ScAlO3 perovskite [Pnma], Ba substituting for Sc, 1 in 8 | r2SCAN | total magnetic moment per cell: 1 μB | maximum spin magnetic moment on a single atom: 0.207 μB
GaIn2P2As [Cm], Pb incorporated on the In sublattice (Pb(In)) (next to 1 As and 3 P), 1/12 substitution | PBEsol (remark: doubtful) | total magnetic moment per cell: 0.325 μB | maximum spin magnetic moment on a single atom: 0.032 μB
Ga4In3P4As3 [R3m], neutral Ga vacancy (V(Ga)) (next to 4 As), simulation box of 42 atoms | PBEsol (remark: doubtful: the moment doesn't fit the electron count, so bands are partly filled on this k-mesh) | total magnetic moment per cell: 0.555 μB | maximum spin magnetic moment on a single atom: 0.046 μB
Cr2PdTe4 [I41/amd], neutral Pd on the Te site (Pd(Te)), simulation box of 28 atoms | HSE03 | total magnetic moment per cell: 25.28 μB | maximum spin magnetic moment on a single atom: 3.458 μB
hexagonal ZnTe [P63mc], P incorporated on the Zn sublattice (P(Zn)), 1/18 substitution | EV93 | total magnetic moment per cell: 0.993 μB | maximum spin magnetic moment on a single atom: 0.284 μB
CrCaF6 [R-3], Zn incorporated on the Ca sublattice (Zn(Ca)), 1/4 substitution | r²SCAN+rVV10 | total magnetic moment per cell: 8 μB | maximum spin magnetic moment on a single atom: 1.720 μB
Nb2Ca2O7 [Fd-3m], K incorporated on the Nb sublattice (K(Nb)), 1/8 substitution | r2SCAN | total magnetic moment per cell: 4 μB | maximum spin magnetic moment on a single atom: 0.549 μB
AlRb3F6 [I4/m], neutral Rb vacancy (V(Rb)) (8-fold site), simulation box of 30 atoms | r2SCAN | total magnetic moment per cell: 1.002 μB | maximum spin magnetic moment on a single atom: 0.093 μB